Compound  Space group  System  Functional  Remark  Result
1T-TaSe2  P-3m1  -  LDA (VWN)  -  N(E) within ~0.2 eV of EF 0.488 states/eV per atom; mean Fermi speed 5.719 10⁵ m/s
ordered Sn0.5Ge0.5O2(110) surface  I4_1md  9.4 Å slab  DFT-PBE  -  CBM depth below vacuum 6.46 eV
YAuSn  P63mc  -  SCAN  -  N(E) within ~0.4 eV of EF 0.211 states/eV per atom
cuprite red copper oxide  -  point defect Va_O⁰, Cu-rich environment, 24 atoms per supercell  revPBE+D3(BJ)  doubtful: it includes the strain energy of another functional's geometry  energy of formation 0.70 eV
ordered Hf0.5Zr0.5O2(010) surface  Pc  10.5 Å slab  DFT-r2SCAN  -  ionization potential 7.44 eV
hafnium(IV) selenide (HfSe2)  P6_3/mmc  two-dimensional crystal, 3-layer slab  PBE+D3(BJ)  -  ionization potential 5.87 eV
Al2AsSb  R3m  Zn substituting for Al (next to 3 As and 1 Sb), 1 in 14  DFT (LDA)  -  cell length a 4.117 Å; lattice parameter c 20.54 Å; average nearest-neighbor distance at the 4-coordinate dopant site 2.498 Å; per-atom volume change ΔV/V0 -0.713 %
HfZrC2  P4/mmm  O substituting for C (next to 2 Hf and 4 Zr), 6.25% O  DFT-PBE  -  N(E) within ~0.4 eV of EF 0.176 states/eV per atom
K5Cl4Br  R-3m  (11-20) surface, 9.1 Å film  DFT-PBE  -  ⟨dNN⟩ 3.098 Å; slab thickness between the outermost nuclei 7.179 Å; shortest interatomic contact 3.071 Å
CaInSb  R3m  -  DFT-PBEsol  -  cell length a 4.414 Å; lattice parameter c 16.25 Å; crystallographic density Dx 5.025 g cm⁻³; ⟨dNN⟩ 3.021 Å; average distance from Sb to its 7 nearest neighbors 3.125 Å
Al3PAs2(11-20) surface  P3m1  8.0 Å slab  optB88-vdW  -  CBM depth below vacuum 4.37 eV
In3PAsSb(11-20) surface  P3m1  8.9 Å slab  PBE+D3(BJ)  doubtful: it includes the strain energy of another functional's geometry  E_surf 0.57 J m-2